LaAgOSe in P4/nmm | r2SCAN (remark: without LO-TO splitting) | highest-frequency Γ mode without LO–TO splitting 436 cm-1
LiBSe$_{2}$ in I$\bar{4}$2d | PBEsol (remark: without LO-TO splitting) | highest-frequency Γ mode without LO–TO splitting 614 cm-1
ordered BaS$_{0.8}$Se$_{0.2}$ in C2/m | PBEsol (remark: without LO-TO splitting) | highest-frequency Γ mode without LO–TO splitting 211 cm-1
Sc-Rh-Cu compound ScRhCu$_{4}$ in F$\bar{4}$3m | PET-OMAD-S (machine-learned potential) (remark: without LO-TO splitting) | highest-frequency Γ mode without LO–TO splitting 361 cm-1
KSbO$_{2}$ in C2/c | r2SCAN (remark: without LO-TO splitting) | highest-frequency Γ mode without LO–TO splitting 619 cm-1
Sr-Pt-Al compound Sr$_{2}$PtAl in R3m | PET-OMat-S (machine-learned potential) (remark: without LO-TO splitting) | highest-frequency Γ mode without LO–TO splitting 290 cm-1
cadmium platinum antimonide (CdPt$_{5}$Sb) in P4/mmm | r2SCAN (remark: without LO-TO splitting) | highest-frequency Γ mode without LO–TO splitting 203 cm-1
MoAgNi2 in Pmm2 | PBEsol (remark: without LO-TO splitting) | highest-frequency Γ mode without LO–TO splitting 258 cm-1
Ta-Ag-Co compound TaAgCo$_{4}$ in F$\bar{4}$3m | r2SCAN (remark: doubtful; without LO-TO splitting) | highest-frequency Γ mode without LO–TO splitting 361 cm-1
aluminum hafnium nitride (AlHf$_{4}$N$_{4}$) in I4/m, external pressure of 4 GPa | r2SCAN (remark: without LO-TO splitting) | highest-frequency Γ mode without LO–TO splitting 566 cm-1
V-Pt compound VPt$_{5}$ in Cmmm | SevenNet-0 (machine-learned potential) (remark: without LO-TO splitting) | highest-frequency Γ mode without LO–TO splitting 177 cm-1
thortveitite (Sc$_{2}$Si$_{2}$O$_{7}$), +2.4% biaxial (001) strain at constant perpendicular cell length | r2SCAN (remark: without LO-TO splitting) | highest-frequency Γ mode without LO–TO splitting 1111 cm-1